LAK with a full core hole on r2SCAN geometries predicts that the mean spectrum of 64 random O atoms in amorphous In-Ga-Zn oxide (In:Ga:Zn = 1:2:1) (defect-free, 1 eV broadening, energy scale calibrated to ZnO's measured peak) (remark: such values missed their lab check; a learned potential made the glass) has an O K-edge XANES onset energy at σ = 0.25 Mb of 532.12 eV, an E$_{centroid}$ (O K-edge XAS, 528–548 eV) of 538.59 eV and an O K-edge absorption peak energy (single peak) of 534.4 eV.

r2SCAN with half a core hole predicts that an O atom (neighbours Ga at 1.88 Å (which has 4 O), In at 2.04 Å (4 O), In at 2.19 Å (4 O); 3.09 Å from the defect) at an O vacancy (charge +2; the missing O was bonded to 1 In, 1 Ga and 1 Zn; nearest metals In at 2.4 Å, Zn at 2.5 Å, Ga at 3.0 Å, Ga at 3.4 Å and Zn at 3.8 Å) in amorphous InGaZnO4 of low density (4.75 g/cm³) (1 eV broadening, energy scale calibrated to ZnO's measured peak) (remark: such values missed their lab check; a learned potential made the glass; includes a lasting rearrangement of the glass) has an O K-edge XANES onset energy at σ = 0.25 Mb of 531.12 eV, an E$_{centroid}$ (O K-edge XAS, 528–548 eV) of 538.38 eV, a photon energy of the 1st of 2 absorption maxima at the oxygen K edge of 536.3 eV and an O K-edge photoabsorption peak location (no. 2 of 2) of 540.7 eV.

LAK with a full core hole on r2SCAN geometries gives an O atom (neighbours Ga at 1.83 Å (which has 4 O), Zn at 1.91 Å (4 O), Zn at 1.94 Å (4 O)) in amorphous Ga-Zn oxide (Ga:Zn = 1:5) (defect-free, quenched sample 5, 1 eV broadening, energy scale calibrated to ZnO's measured peak) (remark: such values missed their lab check; a learned potential made the glass) an O K-edge XANES onset energy at σ = 0.25 Mb of 531.84 eV, an E$_{centroid}$ (O K-edge XAS, 528–548 eV) of 538.69 eV, a photon energy of the 1st of 3 absorption maxima at the oxygen K edge of 533.6 eV, an O K-edge photoabsorption peak location (no. 2 of 3) of 537.3 eV and an energy position of peak 3 of 3 in the O K-edge absorption spectrum of 543.0 eV.

LAK with a full core hole on r2SCAN geometries predicts that an O atom (of a hydroxyl; neighbours Zn at 2.12 Å (which has 4 O), In at 2.13 Å (5 O), In at 2.25 Å (6 O); H at 1.023 Å; 1.02 Å from the defect) at interstitial H (charge +1; as a hydroxyl; nearest metals In at 2.6 Å, In at 2.7 Å, In at 2.7 Å, Zn at 2.8 Å and In at 2.9 Å) in amorphous In-Zn oxide (In:Zn = 2:1) (1 eV broadening, energy scale calibrated to ZnO's measured peak) (remark: such values missed their lab check; a learned potential made the glass; includes a lasting rearrangement of the glass) has an O K-edge XANES onset energy at σ = 0.25 Mb of 533.17 eV, an E$_{centroid}$ (O K-edge XAS, 528–548 eV) of 539.57 eV, a photon energy of the 1st of 2 absorption maxima at the oxygen K edge of 535.3 eV and an O K-edge photoabsorption peak location (no. 2 of 2) of 539.4 eV.

LAK with a full core hole on r2SCAN geometries gives an O atom (neighbours Ga at 1.89 Å (which has 4 O), Ga at 1.94 Å (4 O), In at 2.39 Å (6 O); 3.24 Å from the defect) at an O vacancy (charge 0; the missing O was bonded to 1 In and 2 Ga; nearest metals In at 1.7 Å, Ga at 1.8 Å, Ga at 2.5 Å, Ga at 3.3 Å and In at 3.4 Å) in amorphous ternary oxide containing indium and gallium in a mole ratio of 2 to 1 (1 eV broadening, energies calibrated against the measured ZnO peak) (remark: such values missed their lab check; a learned potential made the glass; includes a lasting rearrangement of the glass) an O K-edge XANES onset energy at σ = 0.25 Mb of 531.78 eV, an E$_{centroid}$ (O K-edge XAS, 528–548 eV) of 538.47 eV, a photon energy of the 1st of 3 absorption maxima at the oxygen K edge of 533.8 eV, an O K-edge photoabsorption peak location (no. 2 of 3) of 538.5 eV and an energy position of peak 3 of 3 in the O K-edge absorption spectrum of 545.0 eV.

r2SCAN with half a core hole gives an O atom (neighbours Ga at 1.84 Å (which has 4 O), Ga at 2.06 Å (5 O), In at 2.08 Å (4 O)) in amorphous mixed oxide of indium, gallium and zinc in the atomic proportions 2:3:1 (pristine, quenched model 7, 1 eV broadening, energies calibrated against the measured ZnO peak) (remark: such values missed their lab check; a learned potential made the glass) an O K-edge XANES onset energy at σ = 0.25 Mb of 531.83 eV, an E$_{centroid}$ (O K-edge XAS, 528–548 eV) of 538.98 eV, a photon energy of the 1st of 4 absorption maxima at the oxygen K edge of 534.2 eV, an O K-edge photoabsorption peak location (no. 2 of 4) of 537.0 eV, an energy position of peak 3 of 4 in the O K-edge absorption spectrum of 543.9 eV and an O K-edge XAS peak position (4th of 4 peaks) of 546.2 eV.

LAK with a full core hole on r2SCAN geometries gives an O atom (neighbours Ga at 1.84 Å (which has 4 O), Ga at 1.87 Å (4 O), Ga at 2.13 Å (6 O)) in amorphous In-Ga-Zn oxide (In:Ga:Zn = 1:4:1) (defect-free, quenched sample 8, 1 eV broadening, energy scale calibrated to ZnO's measured peak) (remark: such values missed their lab check; a learned potential made the glass) an O K-edge XANES onset energy at σ = 0.25 Mb of 532.28 eV, an E$_{centroid}$ (O K-edge XAS, 528–548 eV) of 538.69 eV, a photon energy of the 1st of 4 absorption maxima at the oxygen K edge of 534.2 eV, an O K-edge photoabsorption peak location (no. 2 of 4) of 536.9 eV, an energy position of peak 3 of 4 in the O K-edge absorption spectrum of 541.2 eV and an O K-edge XAS peak position (4th of 4 peaks) of 544.9 eV.

r2SCAN with half a core hole predicts that an O atom (neighbours Ga at 1.85 Å (which has 4 O), In at 2.09 Å (6 O), In at 2.14 Å (5 O)) in amorphous ternary oxide containing indium and gallium in a mole ratio of 1 to 2 (pristine, quenched model 1, 1 eV broadening, energies calibrated against the measured ZnO peak) (remark: such values missed their lab check; a learned potential made the glass) has an O K-edge XANES onset energy at σ = 0.25 Mb of 532.10 eV, an E$_{centroid}$ (O K-edge XAS, 528–548 eV) of 538.77 eV, a photon energy of the 1st of 2 absorption maxima at the oxygen K edge of 533.5 eV and an O K-edge photoabsorption peak location (no. 2 of 2) of 537.9 eV.

r2SCAN with half a core hole gives an O atom (neighbours Ga at 1.88 Å (which has 4 O), Zn at 2.00 Å (4 O), In at 2.14 Å (5 O), In at 2.38 Å (6 O)) in amorphous mixed oxide of indium, gallium and zinc in the atomic proportions 2:1:3 (pristine, quenched model 7, 1 eV broadening, energies calibrated against the measured ZnO peak) (remark: such values missed their lab check; a learned potential made the glass) an O K-edge XANES onset energy at σ = 0.25 Mb of 532.06 eV, an E$_{centroid}$ (O K-edge XAS, 528–548 eV) of 538.58 eV and an O K-edge absorption peak energy (single peak) of 537.3 eV.

r2SCAN with a full core hole gives an O atom (neighbours Ga at 1.85 Å (which has 4 O), Ga at 1.88 Å (5 O), Ga at 1.93 Å (4 O); 2.61 Å from the defect) at an O vacancy (charge 0; the missing O was bonded to 2 Ga and 1 Zn; nearest metals Ga at 1.4 Å, Zn at 1.7 Å, Ga at 1.8 Å, Zn at 3.3 Å and Ga at 3.5 Å) in amorphous ternary oxide containing gallium and zinc in a mole ratio of 2 to 1 (1 eV broadening, energies calibrated against the measured ZnO peak) (remark: such values missed their lab check; a learned potential made the glass) an O K-edge XANES onset energy at σ = 0.25 Mb of 532.48 eV, an E$_{centroid}$ (O K-edge XAS, 528–548 eV) of 538.99 eV, a photon energy of the 1st of 3 absorption maxima at the oxygen K edge of 534.7 eV, an O K-edge photoabsorption peak location (no. 2 of 3) of 537.0 eV and an energy position of peak 3 of 3 in the O K-edge absorption spectrum of 541.5 eV.

r2SCAN with a full core hole gives an O atom (neighbours Ga at 1.86 Å (which has 4 O), Ga at 1.90 Å (5 O), Ga at 1.90 Å (5 O)) in amorphous ternary oxide containing indium and gallium in a mole ratio of 1 to 5 (pristine, quenched model 6, 1 eV broadening, energies calibrated against the measured ZnO peak) (remark: such values missed their lab check; a learned potential made the glass) an O K-edge XANES onset energy at σ = 0.25 Mb of 533.17 eV, an E$_{centroid}$ (O K-edge XAS, 528–548 eV) of 538.90 eV, a photon energy of the 1st of 2 absorption maxima at the oxygen K edge of 534.9 eV and an O K-edge photoabsorption peak location (no. 2 of 2) of 537.0 eV.

r2SCAN with half a core hole gives the O atom (of those within 4 Å) whose 1s level changes most at an O vacancy (charge 0) in amorphous mixed oxide of indium, gallium and zinc in the atomic proportions 3:2:1 (remark: such values missed their lab check; a learned potential made the glass; some sites may ionize in a larger cell; some sites aren't minima in HSE06; some sites include a lasting rearrangement of the glass) a photon energy at which the O K-edge absorption cross-section rises to 0.25 Mb (mean of 32 sites, 1 eV broadening, calibrated on the experimental ZnO peak) of 531.54 eV, a minimum O K-edge absorption onset over 32 sites (cross-section threshold 0.25 Mb, 1 eV broadening, calibrated to the measured ZnO peak) of 529.92 eV, an O K-edge onset (σ = 0.25 Mb, 1 eV broadening, calibrated to expt. ZnO peak, max. of 32 sites) of 532.82 eV, a 1σ spread in the O K-edge onset energy across 32 sites of 0.67 eV, an O K-edge absorption onset averaged over the 7 sites bonded to 2 In and 1 Ga (0.25 Mb threshold, 1 eV broadening, calibrated to the measured ZnO peak) of 531.56 eV and an arithmetic mean of the oxygen K-edge onsets of the 3 sites whose bonding environment is 3 In (defined at 0.25 Mb, 1 eV spectral broadening, energy axis calibrated with the measured ZnO peak) of 530.75 eV.